{"compound": "O-precovered Ru(0001) (0.25 ML, hcp sites, 2×2)", "system": "surface Ru atom (bonded to 9 Ru, and to I of the adsorbate; 1.2 Å below the adsorbate-free surface's top heavy atom; one of 3 alike) beside reacted SiH2I2 (split into HISi (on O and Ru), H (on Ru) and I (on Ru)), coverage 0.99 × 10¹⁴ cm⁻²", "method": "RPBE ΔSCF on r2SCAN+rVV10 geometries", "remark": "its lab check passed, but had no case like this; other products may be lower", "Ru 3d5/2 binding energy (referenced to the Fermi level, calibrated to one measured line) [eV]": 279.69, "Ru 3d5/2 core-level shift with respect to the substrate line [eV]": -0.31}